Ba2GaPt4Sn3 (#115)
functional: DFT (r2SCAN)
plasma frequency: 4.04 eV
rms Fermi velocity ⟨v_F²⟩^(1/2): 5.09 ×10⁵ m/s
figure of merit ρ_0λ: 16.0 ×10⁻¹⁶ Ω m²
lowest plasma frequency ω_p: 3.00 eV
maximum plasma frequency: 4.47 eV
figure of merit ρλ along the optimal transport axis: 12.7 ×10⁻¹⁶ Ω m²